Task: estimate the r2SCAN result for CaB2O4 in C2/c.
Answer: total (electronic + ionic) dielectric constant 7.3

Q: What does a calculation of effective masses (r²SCAN on HSE06+D3's structure, without spin-orbit coupling) give for Sn4Cu3Te2I7 in P3m1 (remark: or more)?
A: The largest principal value of the conduction-band effective mass tensor is 50 m0.

Task: estimate the r²SCAN+rVV10 result for actinium gallium oxide (AcGaO3) in R3m (remark: without LO-TO splitting).
Answer: highest Γ-point phonon frequency 660 cm-1

Q: What does r2SCAN give for Mo2NaSbO8 in C2?
A: The heat of formation is -2.00 eV/atom.

Q: What does a fit to the RPA's screening (on r²SCAN's bands) give for ordered In0.5Ga0.5Br in Pmma?
A: The range-separation parameter of the model dielectric function is 1.14 Å⁻¹.

Q: What does r2SCAN give for HgAlS2 in P-1?
A: The r2SCAN high-frequency relative permittivity is 6.04.

Q: What does r2SCAN give for rubidium uranium hafnium oxide (Rb2UHfO6) in P4/mmm?
A: The total magnetic moment per atom is 0.00 Bohr magnetons per atom.

Task: estimate the r²SCAN, on the structure from r²SCAN+rVV10, of the electrons alone, at long wavelengths result for Na2LiAlF6 in I41/acd.
Answer: refractive index n (r2SCAN) 1.348 and r²SCAN-calculated refractive index anisotropy Δn 0.000